Calculations on the Nb-Mg pair (NbZr–MgZr) in monoclinic zirconium oxide (charge -2, spin 1/2, about C1 symmetry, nucleus: Nb with 7 O at 1.99 to 2.28 Å, part of the defect and with the most spin) with DFT-HSE06 (remark: transition-metal guests' couplings missed their lab check; much of the isotropic part may be the PAW potential's error; the PAW potential put a test molecule's isotropic part far off; the orbital term is left out, and may be large) yield a principal ⁹³Nb hyperfine value (smallest in size) of -39.0 MHz, a principal ⁹³Nb hyperfine value (middle in size) of -292 MHz, a principal ⁹³Nb hyperfine value (largest in size) of -404 MHz and a core-polarization part of the isotropic ⁹³Nb hyperfine coupling of -48.3 MHz.